compound & symmetry & method & result & experiment \\
\hline
orthorhombic potassium niobium molybdenum oxide (K$_2$Nb$_2$MoO$_6$) & Amm2, no. 38 & r²SCAN & density 5.19 g/cm^3; decomposition energy (negative if stable) 108 meV atom⁻¹; crystal binding energy relative to isolated atoms 5.79 eV atom⁻¹ & - \\
trigonal rubidium hafnium nitride (RbHf$_7$N$_8$) & P$\bar{3}$m1, no. 164 & r²SCAN & density 11.90 g/cm^3; decomposition energy (negative if stable) 37 meV atom⁻¹; crystal binding energy relative to isolated atoms 6.97 eV atom⁻¹; density of states at the Fermi level 0.17 per eV per atom & - \\
tetragonal lead chromium selenide (Pb$_{26}$CrSe$_{27}$) & I4/mmm, no. 139 & HSEsol & density 8.46 g/cm^3; decomposition energy (negative if stable) 4 meV atom⁻¹ & - \\
hexagonal Pr$_4$Y$_3$Ni$_3$ intermetallic & P6$_3$mc, no. 186 & r²SCAN & density 6.36 g/cm^3; decomposition energy (negative if stable) 59 meV atom⁻¹; density of states at the Fermi level 1.04 per eV per atom & - \\
tetragonal lead hafnium oxide (Pb$_2$HfO$_6$) & P4$_2$/mnm, no. 136 & r²SCAN & density 9.37 g/cm^3; decomposition energy (negative if stable) 38 meV atom⁻¹; crystal binding energy relative to isolated atoms 5.10 eV atom⁻¹ & - \\
Co3GeSi5 & P-3m1 & r²SCAN & density 5.60 g/cm^3; decomposition energy (negative if stable) 52 meV atom⁻¹; crystal binding energy relative to isolated atoms 4.92 eV atom⁻¹; density of states at the Fermi level 0.33 per eV per atom & - \\
hexagonal SrRh$_6$SbAs$_3$ & P$\bar{6}$m2, no. 187 & LDA & density 10.00 g/cm^3; density of states at the Fermi level 0.53 per eV per atom & - \\
cubic KBaBiZrO$_6$ & F$\bar{4}$3m, no. 216 & GGA-PBEsol & density 6.55 g/cm^3; decomposition energy (negative if stable) 3 meV atom⁻¹ & - \\
Y5Th2Sc2 & Cmcm & r²SCAN+rVV10 & density 5.93 g/cm^3; decomposition energy (negative if stable) 79 meV atom⁻¹; crystal binding energy relative to isolated atoms 4.67 eV atom⁻¹; density of states at the Fermi level 1.44 per eV per atom & - \\
tetragonal HfZrPd intermetallic & P4/nmm, no. 129 & GGA-PBEsol & density 10.88 g/cm^3; decomposition energy (negative if stable) 41 meV atom⁻¹; density of states at the Fermi level 0.72 per eV per atom & - \\
tetragonal lanthanum ruthenium germanide (LaRuGe) & I4/mmm, no. 139 & r²SCAN & density 7.72 g/cm^3; decomposition energy (negative if stable) -33 meV atom⁻¹; crystal binding energy relative to isolated atoms 5.46 eV atom⁻¹; density of states at the Fermi level 0.30 per eV per atom & - \\
GdHg15Be4AsSe19 & P1 & r²SCAN+rVV10 & density 7.71 g/cm^3; decomposition energy (negative if stable) 68 meV atom⁻¹; crystal binding energy relative to isolated atoms 2.55 eV atom⁻¹ & - \\
delta-MoN & P6$_3$mc, no. 186 & GGA-PBEsol & density 9.29 g/cm^3; decomposition energy (negative if stable) 11 meV atom⁻¹; density of states at the Fermi level 0.37 per eV per atom & MoN (phase not stated): density 9180 kg/m³ \\
orthorhombic copper titanium oxide (CuTiO$_3$) & Imm2, no. 44 & r²SCAN+U & density 5.22 g/cm^3; decomposition energy (negative if stable) 86 meV atom⁻¹ & - \\
RbNaY2O4 & P-6m2 & r²SCAN & density 4.69 g/cm^3; crystal binding energy relative to isolated atoms 5.66 eV atom⁻¹ & - \\
orthorhombic Na$_2$SbOF$_5$ & Pmn2$_1$, no. 31 & r²SCAN+rVV10 & density 3.71 g/cm^3; decomposition energy (negative if stable) 58 meV atom⁻¹; crystal binding energy relative to isolated atoms 3.97 eV atom⁻¹ & - \\
monoclinic (AsF$_5$)$_{15}$(COF$_4$) & Cm, no. 8 & rev-vdW-DF2 & density 3.03 g/cm^3; decomposition energy (negative if stable) 20 meV atom⁻¹ & - \\
orthorhombic Cd$_3$Se$_2$S & Immm, no. 71 & r²SCAN+rVV10 & density 6.71 g/cm^3; decomposition energy (negative if stable) 58 meV atom⁻¹; crystal binding energy relative to isolated atoms 2.77 eV atom⁻¹ & - \\
rhombohedral bismuth titanium oxide (Bi$_6$TiO$_{14}$) & R32, no. 155 & r²SCAN & density 8.08 g/cm^3; decomposition energy (negative if stable) 80 meV atom⁻¹; crystal binding energy relative to isolated atoms 4.11 eV atom⁻¹; density of states at the Fermi level 0.19 per eV per atom & - \\
orthorhombic chromium molybdenum oxide (Cr$_3$Mo$_2$O$_{12}$) & Pbcn, no. 60 & r²SCAN & density 4.16 g/cm^3; decomposition energy (negative if stable) 43 meV atom⁻¹; crystal binding energy relative to isolated atoms 5.37 eV atom⁻¹ & - \\
trigonal KSr$_4$P$_2$I$_3$ & P$\bar{3}$m1, no. 164 & r²SCAN & density 3.80 g/cm^3; decomposition energy (negative if stable) 13 meV atom⁻¹; crystal binding energy relative to isolated atoms 3.53 eV atom⁻¹ & - \\
tetragonal TaSiP & P4/nmm, no. 129 & r²SCAN & density 8.81 g/cm^3; decomposition energy (negative if stable) 28 meV atom⁻¹; crystal binding energy relative to isolated atoms 5.99 eV atom⁻¹; density of states at the Fermi level 0.23 per eV per atom & - \\
murdochite-type Ni$_6$MnO$_8$ & - & r²SCAN+U & density 6.14 g/cm^3; decomposition energy (negative if stable) 1 meV atom⁻¹ & - \\
tetragonal molybdenum antimonide (Mo$_{13}$Sb$_2$) & I4/mmm, no. 139 & r²SCAN & density 9.63 g/cm^3; decomposition energy (negative if stable) 32 meV atom⁻¹; crystal binding energy relative to isolated atoms 5.19 eV atom⁻¹; density of states at the Fermi level 0.63 per eV per atom & - \\